indium orthoniobate (P2/c, monoclinic) | LDA | calculated widest gap near the Fermi level: 3.219 eV | calculated gap between filled and empty levels: 3.219 eV
K2SrSnBr6 (R3), Te substituting for Br (site 2 of 2), 8.33% Te | mBEEF | calculated widest gap near the Fermi level: 2.731 eV | calculated gap between filled and empty levels: 0.588 eV